Simulation summary

beta-zirconium monosilicide, -2.25% (010) biaxial strain / LDA / D(E) averaged from about 0.2 eV below to about 0.2 eV above EF: 0.258 states/eV per atom / strain energy: 20.51 meV atom⁻¹ / average in-plane normal stress (+ tensile, − compressive): -9.122 GPa
MoP in P63/mmc, started as NiAs type / revTPSS / D(E) averaged from about 0.2 eV below to about 0.2 eV above EF: 0.420 states/eV per atom / average vF: 6.011 10⁵ m/s
face-centered cubic molybdenum / LDA / D(E) averaged from about 0.2 eV below to about 0.2 eV above EF: 1.202 states/eV per atom / average vF: 5.730 10⁵ m/s
AgRuTaTi in F-43m, #216, 2 GPa / PBE / D(E) averaged from about 0.2 eV below to about 0.2 eV above EF: 0.890 states/eV per atom / average vF: 2.513 10⁵ m/s
AuAg3 in Cmmm, +1.2% shear strain between [010] and [100] / PBEsol / D(E) averaged from about 0.2 eV below to about 0.2 eV above EF: 0.276 states/eV per atom
Ag2Au5 in R-3m, #166, -0.75% (0001) biaxial strain / r²SCAN+rVV10 / D(E) averaged from about 0.2 eV below to about 0.2 eV above EF: 0.266 states/eV per atom
AlIn4N3P2 in R3m, #160 / revPBE / D(E) averaged from about 0.2 eV below to about 0.2 eV above EF: 0.078 states/eV per atom
zinc germanium nitride in P-6m2, #187, with the lattice vectors of ZnSiN2 / PBE+D3(BJ) / D(E) averaged from about 0.2 eV below to about 0.2 eV above EF: 0.376 states/eV per atom / average vF: 3.260 10⁵ m/s